Calculations on WNbO4 in #65 (+1.6% biaxial strain in the (001) plane) with GGA-PBE yield a direction-averaged in-plane stress σ_ip (positive for tension) of 8.010 GPa. Calculations on Mg3CdN2I2 in Cmm2 (+2.4% uniaxial strain along [010]) with PET-OMat-S (machine-learned potential) yield an average volume per atom of 23.2 Å³/atom. With PET-OMAD-S (machine-learned potential), we obtain for TiZrHfN3 in #44 (+0.8% uniaxial strain along [100]) a strain energy of 0.667 meV atom⁻¹ and a σ (uniaxial, tension positive) of 2.436 GPa. With PET-OMAD-S (machine-learned potential), we obtain for KRbH4N2 in #6 (-1.5% uniaxial strain along [100]) an average volume per atom of 13.8 Å³/atom.